First-principles data

DFT-HSE06 gives the (112̄0) facet of AlRbSbH (space group R3m, #160) (8.7 Å film) an IP of 4.04 eV.
DFT-r2SCAN gives the (101̄1) facet of Sn₄ZnRh₂ (space group R3̄m, #166) (3.7 Å film) a mean nearest-neighbour (NN) spacing of 2.621 Å, a distance between the top and bottom atomic planes of the slab of 1.810 Å and a shortest interatomic distance d_min of 2.605 Å.
DFT-PBEsol predicts that KInCl3 (space group R-3) has a heat of formation of -1.46 eV atom⁻¹.
DFT-HSE06 gives the Br_S defect in La₃S₄ (space group I4̄3d, #220) (1 in 16) (remark: doubtful: the average over energy may be far from the value at the Fermi level itself, and can even change the other way) a density of states within about 0.4 eV of the Fermi energy of 0.507 states/eV per atom.
DFT-HSE06 predicts that the (110) surface of WMo2Cr (space group P4mm) (4.3 Å film) has a density of states within about 0.2 eV of the Fermi energy of 0.886 states/eV per atom.
HSE12 gives SnGa₈ (space group I4/mmm, #139) a density of states within about 0.2 eV of the Fermi energy of 0.331 states/eV per atom.
r2SCAN+SOC gives a neutral In vacancy (12-fold site) in ZrIrIn5 (space group P4/mmm) (28-atom cell, from the pure elements) a ΔEf of 0.35 eV.
DFT-PBEsol predicts that the (100) facet of rutile-type CrO₂ (4.4 Å film) has a density of states within about 0.2 eV of the Fermi energy of 0.346 states/eV per atom, a spin polarisation of the electronic states near the Fermi level of 100 % and a highest spin magnetic moment among all atomic sites of 1.967 μ_B.